DFT results

| formula | symmetry | experiment | functional | remark | result |
|---|---|---|---|---|---|
| rhombohedral K$_2$Cu$_3$RhO$_6$ | R$\bar{3}$m | - | DFT (r2SCAN) | - | mass density 4.16 g/cc; energy relative to competing phases 19 meV/atom; E$_{coh}$ 4.04 eV/atom; electronic DOS g(E$_F$) 0.54 per eV per atom |
| rhombohedral Ba$_3$(PO$_4$)$_2$ | R$\bar{3}$m | - | hybrid DFT (HSE06) | - | computed VBM–CBM gap 7.00 eV |
| orthorhombic LuCu$_5$S$_4$ | Pmc2$_1$ | - | DFT (r2SCAN) | - | magnetic moment 0.00 μB per atom |
| hexagonal Lu$_5$NiPb$_3$ | P6$_3$/mcm | - | DFT (r2SCAN) | - | mass density 11.48 g/cc; energy relative to competing phases 12 meV/atom; E$_{coh}$ 4.42 eV/atom; electronic DOS g(E$_F$) 0.65 per eV per atom |
| monoclinic Cs$_2$NaVO$_4$ | P2$_1$/m | - | DFT (r2SCAN) | - | magnetic moment 0.00 μB per atom |
| karrooite (MgTi2O5) | Cmcm | - | DFT (PBE) | - | magnetic moment 0.00 μB per atom |
| CsCu3S2 | P-3m1 | - | DD-r2SCANH with spin-orbit coupling | - | lowest direct band-to-band transition energy minus band gap in DD-r2SCANH 0.37 eV |
| LuMn5Bi6 | P-3m1 | - | DFT (r2SCAN) | the magnetic order is undecided | maximum magnetic moment on an individual atom 4.32 Bohr magnetons; magnetization 0.73 T; modulus of the electron spin polarization P(E$_F$) 41 %; energetic preference for ferromagnetism over the lowest-lying alternative ordering 3 meV per magnetic atom |
| trigonal Sn$_4$Ta$_2$O$_9$ | P3m1 | - | r2SCAN+rVV10 | - | E$_f$ -2.07 eV/atom |
| tetragonal CrTaO$_4$ | I4$_1$md | - | DFT (PBE) | - | magnetic moment 0.00 μB per atom |
| Li2Sr4Mg6N7 | P3m1 | - | r2SCAN+rVV10 | - | energy relative to competing phases 48 meV/atom; electronic DOS g(E$_F$) 0.07 per eV per atom |
| delafossite AgTaN$_2$ | - | - | hybrid DFT (HSE06) | - | computed min. direct gap 2.14 eV |
| NaCdP | F-43m | - | DFT (r2SCAN) | - | E$_f$ -0.42 eV/atom |
| rhombohedral LaCo | R$\bar{3}$m | - | DFT (r2SCAN) | - | maximum magnetic moment on an individual atom 1.55 Bohr magnetons; magnetization 0.00 T; modulus of the electron spin polarization P(E$_F$) 0.0 %; energetic preference for ferromagnetism over the lowest-lying alternative ordering -5 meV per magnetic atom |
| trigonal Lu$_2$O$_2$S | P$\bar{3}$m1 | density 8.9 g/cm³ | DFT (PBE) | - | mass density 8.77 g/cc; energy relative to competing phases -82 meV/atom; E$_{coh}$ 6.64 eV/atom |
| rhombohedral MnTcO$_3$ | R$\bar{3}$ | - | r2SCAN+U | - | mass density 5.89 g/cc; energy relative to competing phases -12 meV/atom |
| monoclinic K$_2$(HF)$_3$(HF$_2$)F·H$_2$O | C2/m | - | r2SCAN+rVV10 | - | volume per atom 11.9 Å³/atom |
| orthorhombic K$_2$RuSb$_2$ | Ibam | - | DFT (r2SCAN) | - | E$_f$ -0.31 eV/atom |
| rhombohedral GdBN$_2$ | R$\bar{3}$m | - | DFT (PBE) | - | maximum magnetic moment on an individual atom 6.82 Bohr magnetons; magnetization 0.00 T; energetic preference for ferromagnetism over the lowest-lying alternative ordering -6 meV per magnetic atom |
| LaGdCuO4 | I4mm | - | DFT (r2SCAN) | - | volume per atom 13.5 Å³/atom |
| Tc3Pd | P63/mmc | - | DFT (r2SCAN) | - | computed VBM–CBM gap 0.00 eV |
| trigonal Cs$_3$As$_5$O$_9$ | P31m | - | DFT (PBE) | - | E$_f$ -1.44 eV/atom |
| tetragonal Na$_2$TcF$_6$ | P4$_2$/mnm | - | DFT (r2SCAN) | - | K$_0$ 41 GPa |
| MnFe2Ir4 | I4/mmm | - | DFT (r2SCAN) | - | mass density 16.41 g/cc; energy relative to competing phases 68 meV/atom; E$_{coh}$ 6.05 eV/atom; electronic DOS g(E$_F$) 0.71 per eV per atom |